Simulation summary

Formula  Case  Method  Remark  Result
amorphous SiO$_{2}$ surface model (OH coverage = 4.1 nm⁻²)  band of the O-C stretch of CH3 bonded to O (mixed with the Si-O stretch of O bonded to Hf and Si; the 3rd highest in wavenumber of 3 such; 2 modes per cell) at the reacting site before the step O-H* + O-Hf(OMe)3* → (O)2Hf(OMe)2* + MeOH (earlier: Hf(OMe)4 monomer binds at O-H and loses OMe as MeOH), simulation cell of 1.5 nm²  r2SCAN+rVV10  one small patch, and a learned potential made the glass  mean length of the bonds involved in the stretch 1.427 Å; interatomic force constant along the bond axis, from the Cartesian Hessian 20.3 eV/Å²; contribution of the assigned motion to the band 49 %
clean Ru(0001)  band of the antisymmetric N-C stretch of CH3 bonded to N (mixed with the rock of CH3 bonded to N; one mode per cell) at the reacting site before the step SiMe3* → SiMe2* + Me* (earlier: SiMe3(NMe2) dissociates at its bond to NMe2), simulation cell of 1.0 nm²  r2SCAN+rVV10  -  mean length of the bonds involved in the stretch 1.462 Å; interatomic force constant along the bond axis, from the Cartesian Hessian 18.5 eV/Å²; contribution of the assigned motion to the band 65 %
amorphous InGaZnO$_{4}$ surface model (OH coverage = 6.9 nm⁻²)  band of the Ga-O stretch of OH bonded to Ga and Mo (one mode per cell) at the reacting site before the step O-H* + O-MoO2Cl* → (O)2MoO2* + HCl (earlier: MoO2Cl2 binds at O-H and loses Cl as HCl), simulation cell of 1.2 nm²  r2SCAN+rVV10  one small patch, and a learned potential made the glass  mean length of the bonds involved in the stretch 1.856 Å; interatomic force constant along the bond axis, from the Cartesian Hessian 13.0 eV/Å²
β-phase Si$_{3}$N$_{4}$ (0001) surface with areal densities of 6.0 NH$_{2}$/nm² and 6.0 NH/nm²  band of the symmetric N-H stretch of weakly hydrogen-bonded NH2 bonded to Si (2 modes per cell) at the reacting site after the step N-H* + HfBr4 → N-HfBr3* + HBr, simulation cell of 1.5 nm²  DFT-PBEsol  the product may have lower forms  mean length of the bonds involved in the stretch 1.026 Å
Si(001)-(2×1) surface terminated with hydrogen except at the reaction site  band of the antisymmetric C-H stretch of CH3 bonded to Si (2 modes per cell) at the reacting site after the step SiH3CH3(g) → SiH3* + CH3* (at the two atoms of one dimer (bare Si and bare Si)), simulation cell of 2.4 nm²  DFT-PBEsol  the product may have lower forms  mean length of the bonds involved in the stretch 1.102 Å
NH$_{2}$/H-terminated GaN(10$\bar{1}$0) (one NH$_{2}$ on each surface Ga, one H on each surface N)  band of the N-H stretch of weakly hydrogen-bonded NH bonded to three Ga (one mode per cell) at the reacting site before the step N-H* + SiMe3(NMe2) → N-SiMe3* + HNMe2, simulation cell of 1.0 nm²  DFT-PBEsol  -  mean length of the bonds involved in the stretch 1.040 Å
hydroxylated α-Al$_{2}$O$_{3}$(0001) slab bearing 15.3 bridging OH per square nanometer of surface  band of the O-H stretch of weakly hydrogen-bonded OH bonded to two Al (3 modes per cell) at the reacting site after the step O-H* + HfI4 → O-HfI3* + HI, simulation cell of 1.4 nm²  rev-vdW-DF2  the product may have lower forms  mean length of the bonds involved in the stretch 0.974 Å
clean Rh(111)  band of the antisymmetric Mo-F stretch of F bonded to Mo and Rh (the lower in wavenumber of 2 such; one mode per cell) at the reacting site after the step MoF6 → MoF5* + F*, simulation cell of 1.0 nm²  DFT-PBEsol  the product may have lower forms  mean length of the bonds involved in the stretch 2.020 Å